DFT results

* tetragonal InSc2YN4 in I4/mmm, +1% uniaxial strain along [110]: DFT-LDA calculated band gap 0.57 eV